Calculated properties

According to r²SCAN-D4//PBE0-D3(BJ), the gas-phase reaction W(NEtMe)6 → W(NHMe)(NEtMe)5 + C2H4 (remark: not checked against measurements) has a molar enthalpy of reaction, Δ_rH_m, at 298 K of 68.0 kJ/mol. According to rev-vdW-DF2//PBE0-D3(BJ), the gas-phase reaction Al(C2H5)2(EtCp) → Al(C2H5)2(CH3) + cyclo[C(CH2)CHCHCHCH] (remark: not checked against measurements) has a 298 K enthalpy of reaction of 143.3 kJ/mol. At the r²SCAN-D4//PBE0-D3(BJ) level, the gas-phase reaction InMe2(OiPr) → InMe2(OH) + propene (remark: not checked against measurements) shows a molar enthalpy of reaction, Δ_rH_m, at 298 K of 63.1 kJ/mol. According to CCSD(T)//PBE0-D3(BJ), the gas-phase reaction TaMe5 + HF → TaMe4F + CH4 has a molar enthalpy of reaction, Δ_rH_m, at 298 K of -209.6 kJ/mol. According to r²SCAN-D4//ωB97X-D3(BJ), the vapor-phase conversion of YCl3 and BH3 into YHCl2 and BH2Cl by exchange of ligands (remark: not checked against measurements) has a H(products) − H(reactants) at 298 K of 134.1 kJ/mol. According to CCSD(T)//PBE0-D3(BJ), the gas-phase reaction SiH3(GeH3) → SiH2 + GeH4 has a molar enthalpy of reaction, Δ_rH_m, at 298 K of 237.4 kJ/mol. According to CCSD(T)//PBE0-D3(BJ), the gas-phase reaction ZnMe(OiPr) → ZnHMe + Me2CO (remark: not checked against measurements) has a molar enthalpy of reaction, Δ_rH_m, at 298 K of 101.9 kJ/mol. At the CCSD(T)//ωB97X-D3(BJ) level, the vapor-phase conversion of MoCl4 and Al(CH3)3 into Mo(CH3)Cl3 and Al(CH3)2Cl by exchange of ligands (remark: not checked against measurements) shows a H(products) − H(reactants) at 298 K of -65.5 kJ/mol. At the ωB97M(2)//PBE0-D3(BJ) level, the gas-phase reaction InMe2Cl + H2O → InMe2(OH) + HCl (remark: not checked against measurements) shows a molar enthalpy of reaction, Δ_rH_m, at 298 K of 90.7 kJ/mol. At the r²SCAN+rVV10//PBE0-D3(BJ) level, the gas-phase reaction SiI3OH → SiI2O + HI (remark: not checked against measurements) shows a 298 K enthalpy of reaction of 239.1 kJ/mol. At the CCSD(T)//PBE0-D3(BJ) level, the gas-phase reaction InH2(NiPr2) → InH3 + iPrN=CMe2 (remark: not checked against measurements) shows a molar enthalpy of reaction, Δ_rH_m, at 298 K of 91.9 kJ/mol. According to CCSD(T)//ωB97X-D3(BJ), gas-phase protolytic ligand exchange between TiF4 and CH3CH(CH3)OH forming Ti(CH3CH(CH3)O)F3 and HF (remark: the same calculation in ωB97M-V missed its lab check on transition metals' reaction enthalpies) has a H(products) − H(reactants) at 298 K of 4.9 kJ/mol.